First-principles data

Q: What does r²SCAN give for an O atom (bonded to 3 Hf at 2.07 to 2.27 Å; 2.3 Å from the defect's centre; 4.7 Å into the monoclinic HfO2(010) from the electrode's outer plane) at an O vacancy (4.3 Å into the monoclinic HfO2(010) from the electrode's outer plane) in a stack of O-enriched TiN(001)/monoclinic HfO2(010)/TiN(001) heterostructure (O excess of 3.7 nm⁻²) (remark: one small model of the interface; includes a wider rearrangement of the stack)?
A: The Bader charge of O (ground state) is -1.37 e and the gain of electrons on the atom with a core hole (in the bands within about 1 eV of the Fermi level) is 0.01.

Q: What does HSE06 ΔSCF on r2SCAN geometries give for a Zn atom (neighbours O at 1.97, 1.97, 1.99 and 2.02 Å; nearest metal Zn at 2.89 Å; 3.48 Å from the defect) at an O vacancy (charge +2; the missing O was bonded to 4 Zn; nearest metals Zn at 1.9 Å, Zn at 2.0 Å, Zn at 2.1 Å, Zn at 2.5 Å and Zn at 2.9 Å) in a-InZnO (In:Zn = 1:5) (remark: not checked against measurements; a learned potential made the glass; without the cell's charged background, about 0.2 eV higher per unit of positive charge)?
A: The core-level Zn 2p binding-energy shift (relative to its element's mean in the defect-free film) is -0.07 eV.

Q: What does r2SCAN+rVV10 give for the reaction N(surface) + 3 HCl(g) → 3 Cl(surface) + NH3(g) on reconstruction of the clean β-phase Si3N4 (0001) face, with 2.7 N removed per nm² and 3 Cl put in place of each (simulation cell with a 1.50 nm² cross-section parallel to the surface) (remark: not checked against measurements; a rebuilt layer, which a real surface needn't reach; its edge-sharing tetrahedra may be unusually reactive)?
A: The mean reaction energy (from zero up to this coverage) is -5.39 eV and the mean reaction energy (from 2.0 per nm² up to this coverage) is 1.25 eV.

Task: estimate the ωB97M-V//r2SCAN+rVV10 result for the ligand transfer F* + AlCl(CH3)2 → Cl* + AlF(CH3)2, which hands Cl to a top Al atom (originally bonded to 6 F) on six-coordinate site of α-AlF3(01-12) (simulation cell with a 1.92 nm² cross-section parallel to the surface) (remark: not checked against measurements).
Answer: adsorption energy before reaction (negative if bound) -2.29 eV, reaction energy (from the separated reactants to the separated products) 0.10 eV, reaction energy (from the separated reactants to the adsorbed products, before desorption) -2.69 eV and desorption energy of the gaseous product 2.79 eV

Task: estimate the ωB97M-V//ωB97X-D3(BJ) result for the gas-phase dissociative ionization e⁻ + AlMe2(nBu) → AlMe(nBu) + CH3⁺ + 2 e⁻ (remark: not checked against measurements).
Answer: thermochemical threshold energy at 0 K 13.41 eV

Task: estimate the r2SCAN+rVV10 result for perovskite SrTiO3 with 1 La and 1 Li both substituting for Sr per 4 formula units (lowest-energy configuration found, zero stress, space group Cm, pseudocubic axes with a ≤ b ≤ c) (remark: not checked against measurements; omits the quantum motion that keeps real SrTiO3 non-polar; includes local shifts around the defects).
Answer: mean polar displacement of Ti along a 0.000 Å, mean polar displacement of Ti along b 0.115 Å and mean polar displacement of Ti along c 0.128 Å

Task: estimate the PBEsol (partly with r2SCAN force constants) + T-matrix and Boltzmann transport result for iron on the gallium site in ZnInGaO4 (#160) (direction-averaged, ordered cell, neutral charge state with 5 unpaired electrons, n_def = 1×10^20 cm^-3) (remark: the same calculation in r2SCAN missed its lab check; leaves out scattering by the defect's spin or reorientation; the real, disordered material conducts heat much less well).
Answer: lattice thermal conductivity at 300 K (with only the defect's mass change) 23.1 W/(m K) and lattice thermal conductivity at 300 K (with only the defect's force-constant change) 23.0 W/(m K)

Q: What does rev-vdW-DF2//r2SCAN+rVV10 give for the reaction Si-H* + RuCp2 → Si-Ru(C5H5)* + CpH (RuCp2 = bis(cyclopentadienyl)ruthenium) on SiC (4H polytype, (0001) surface, one H bound to each top Si) (cell footprint 0.98 nm²) (remark: not checked against measurements; on the hexagonally stacked one of this polytype's two terraces; the gaseous product is hardly bound there)?
A: The reaction energy (from the separated reactants to the adsorbed products) is 2.19 eV.

Task: estimate the r²SCAN result for H interstitial in 5:1:6 (In:Ga:Zn) amorphous In-Ga-Zn oxide (charge -1, hydroxyl O bonded to Zn at 2.14 Å and In at 2.20 and 2.40 Å, next O at 1.61 Å from H) (remark: a learned potential made the glass; this method's wavenumbers just missed their lab check).
Answer: harmonic O-H stretch wavenumber 2966 cm-1, O-H bond length 1.002 Å and Bader charge of H 0.59 e

Task: estimate the RPBE//rev-vdW-DF2 result for the SiN(a) → N(a) + Si(a) dissociation step on the Si-terminated (112) facet of tetragonal MoSi2 (remark: the surface itself rearranges; the saddle has no imaginary mode on a rigid slab).
Answer: activation barrier from the adsorbed reactant 0.52 eV

Q: What does ωB97M-V//ωB97X-D3(BJ) give for the gas-phase unimolecular decomposition of the C2HCl3 cation to CCl2CCl + H⁺ (parent molecule: trichloroethylene) (remark: not checked against measurements)?
A: The dissociation energy at 0 K is 8.98 eV.

Q: What does r2SCAN ΔSCF on r2SCAN+rVV10 geometries give for a surface Hf atom (bonded to 6 O; 0.8 Å below the adsorbate-free surface's top heavy atom) beside intact adsorbed pyridine on clean (001)-oriented monoclinic HfO2 surface (0.95 nm⁻² coverage) (remark: its lab check passed, but had no case like this; the surface is metastable, as it has a lower form; a bond of the surface opens; less sure for a transition metal in a compound)?
A: The core-level Hf 4f7/2 binding-energy shift (relative to the substrate's own line) is -0.20 eV, the initial-state part of the Hf 4f7/2 shift (relative to the substrate's own line) is -0.34 eV and the final-state (screening) part of the Hf 4f7/2 shift (relative to the substrate's own line) is 0.14 eV.